Na2CeAg2S4 (C2/m) by DFT (r2SCAN) → minimum Ag–S interatomic distance 2.49 Å, minimum Ce–S interatomic distance 2.76 Å, minimum Na–S interatomic distance 2.87 Å
rubidium hexafluorobismuthate (R-3) by hybrid DFT (HSE06) → computed smallest direct gap 5.43 eV, computed band gap with SOC 5.35 eV, computed Eg^dir (with SOC) 5.47 eV
K2SrPaSe4 (P2/m) by r2SCAN+rVV10 → minimum Pa–Se interatomic distance 2.84 Å, minimum Sr–Se interatomic distance 3.07 Å, minimum K–Se interatomic distance 3.23 Å
LaMnCuP2 (I-4m2) by DFT (r2SCAN) → stiffness matrix element C11 181 GPa, stiffness matrix element C12 44.1 GPa, stiffness matrix element C13 65.7 GPa, stiffness matrix element C33 109 GPa, stiffness matrix element C44 33.6 GPa, stiffness matrix element C66 50.8 GPa
GeOCl2 (Pnna) by hybrid DFT (HSE06) → computed smallest direct gap 5.62 eV, computed band gap with SOC 5.61 eV
C24H24MnN6O8S2 (P-1) by r2SCAN+rVV10 → N 2p orbital occupancy per atom 3.4, band center ε_2p − E_VBM of occupied N states -5.57 eV, H 1s orbital occupancy per atom 0.6, band center ε_1s − E_VBM of occupied H states -7.08 eV, Mn 3d orbital occupancy per atom 5.2, band center ε_3d − E_VBM of occupied Mn states -2.06 eV
Ca2AuGa2 (C2/m) by DFT (r2SCAN) → Re(ε) at 633 nm -6.4, ε2 at 633 nm 17
Ni2CoSi (P2_1/m) by DFT (r2SCAN) → volume per atom 11 Å³/atom
RuCuZn4 (Cmmm) by DFT (r2SCAN) → Ru 4d orbital occupancy per atom 8.2, EF-referenced center of mass of the occupied Ru 4d partial DOS -1.93 eV, Cu 3d orbital occupancy per atom 9.8, EF-referenced center of mass of the occupied Cu 3d partial DOS -3.39 eV, Zn 3d orbital occupancy per atom 10, EF-referenced center of mass of the occupied Zn 3d partial DOS -7.11 eV
BaCu2Ga (P6_3/mmc) by DFT (r2SCAN) → volume per atom 22 Å³/atom
NiSn2 (P-1) by DFT (r2SCAN) → total DOS at the Fermi energy calculated with SOC 0.48 per eV per atom
C6H11AlCl2O (P-1) by r2SCAN+rVV10 → valence-band separation Ev1 − Ev2 0.06 eV